| Formula | System | Method | Remark | Result |
|---|---|---|---|---|
| non-crystalline Al2O3 with 7.2 surface OH groups per square nanometer | reaction C3H7O* + H* → iPrOH at a full inhibitor layer of isopropanol (bound by iPrOH + OH* → C3H7O* + H2O; 3.6 per nm²), in-plane cell area 1.11 nm² | transition-state theory on ωB97M-V//r2SCAN+rVV10 | r2SCAN+rVV10 missed its lab check on layers' densities and losses; one patch of a glass that a learned potential made; the slab has a lower form | log10(net TOF / s⁻¹) at 150 °C, without competing reactions 2.2; log10(net TOF / s⁻¹) at 250 °C, without competing reactions 4.8; log10(net TOF / s⁻¹) at 350 °C, without competing reactions 6.2; log10(net TOF / s⁻¹) at 450 °C, without competing reactions 7.2 |
| non-crystalline SiO2 with 4.1 surface OH groups per square nanometer | reaction O-[C3H9Si]* + RuCpEt(CO)2 → O-Ru(C5H5)(CO)2* + [C3H9Si]Et (RuCpEt(CO)2 = dicarbonyl(cyclopentadienyl)(ethyl)ruthenium) at a full inhibitor layer of (dimethylamino)trimethylsilane (bound by SiMe3(NMe2) + H* → SiC3H9* + C2H7N; 2.8 per nm²), supercell area 1.45 nm², p_gas = 10 Pa | transition-state theory on r2SCAN+rVV10 | not checked against measurements; from a constrained structure, not a true saddle; one patch of a glass that a learned potential made; the final products' energy is unknown; the slab has a lower form; with estimated vibrations | log10(net TOF / s⁻¹) at 150 °C, without competing reactions -40.7; log10(net TOF / s⁻¹) at 250 °C, without competing reactions -33.2; log10(net TOF / s⁻¹) at 350 °C, without competing reactions -28.0 |
| amorphous Si3N4, surface groups: 4.3 NH2/nm² + 4.3 NH/nm² | reaction N-H* + Hf(NMe2)4 → N-Hf(NMe2)3* + HNMe2 (Hf(NMe2)4 = tetrakis(dimethylamido)hafnium) at a full inhibitor layer of methanesulfonic acid (bound by MeSO3H + NH2* → CH3SO3* + NH3; 3.4 per nm²), supercell area 1.16 nm², p_gas = 10 Pa | transition-state theory on ωB97M-V//r2SCAN+rVV10 | not checked against measurements; its edge-sharing tetrahedra may be unusually reactive; one patch of a glass that a learned potential made; the slab has a lower form; with estimated vibrations | log10(net TOF / s⁻¹) at 150 °C, without competing reactions -18.6; log10(net TOF / s⁻¹) at 250 °C, without competing reactions -16.2; log10(net TOF / s⁻¹) at 350 °C, without competing reactions -14.6 |
| W (110), bare | reaction [C4H7O]* + Ru(tmm)(CO)3 → [C4H7O]Ru(tmm)(CO)2* + CO (Ru(tmm)(CO)3 = tricarbonyl(trimethylenemethane)ruthenium) at a full inhibitor layer of butanal (bound by butanal → C4H7O* + ½ H2; 4.0 per nm²), less one molecule per cell,, supercell area 1.48 nm², p_gas = 10 Pa | transition-state theory on rev-vdW-DF2//r2SCAN+rVV10 | not checked against measurements; from a constrained structure, not a true saddle; the product can fall back, so it assumes a further step that takes 1 s; with estimated vibrations | log10(net TOF / s⁻¹) at 150 °C, without competing reactions -9.3; log10(net TOF / s⁻¹) at 250 °C, without competing reactions -8.0; log10(net TOF / s⁻¹) at 350 °C, without competing reactions -6.7 |
| bare Ru(0001) | reaction [C4H9S]* + Hf(OtBu)4 → OtBu* + [C4H9S]Hf(OtBu)3 (Hf(OtBu)4 = tetrakis(tert-butoxo)hafnium) at a full inhibitor layer of butanethiol (bound by BuSH → C4H9S* + ½ H2; 5.7 per nm²), 1.57 nm² cell, gas at 10 Pa | transition-state theory on optB88-vdW//r2SCAN+rVV10 | not checked against measurements; a surface atom is drawn up, over an unknown barrier; an inhibitor lifts off the surface, over an unknown barrier; from a constrained structure, not a true saddle; the final products' energy is unknown; with estimated vibrations | log10(net TOF / s⁻¹) at 150 °C, without competing reactions -85.8; log10(net TOF / s⁻¹) at 250 °C, without competing reactions -70.4; log10(net TOF / s⁻¹) at 350 °C, without competing reactions -60.0 |
| non-crystalline HfO2 with 6.7 surface OH groups per square nanometer | reaction O-H* + Hf(NMe2)4 → O-Hf(NMe2)3* + HNMe2 (Hf(NMe2)4 = tetrakis(dimethylamido)hafnium) at a full inhibitor layer of trimethoxy(propyl)silane (bound by Si(nPr)(OMe)3 + H* → SiC5H13O2* + CH4O; 2.5 per nm²), less one molecule per cell,, supercell area 1.19 nm², p_gas = 10 Pa | transition-state theory on ωB97M-V//r2SCAN+rVV10 | not checked against measurements; from a constrained structure, not a true saddle; one patch of a glass that a learned potential made; the top may be a constrained point on the way into the layer; with estimated vibrations | log10(net TOF / s⁻¹) at 150 °C, without competing reactions -4.8; log10(net TOF / s⁻¹) at 250 °C, without competing reactions -5.3; log10(net TOF / s⁻¹) at 350 °C, without competing reactions -5.7 |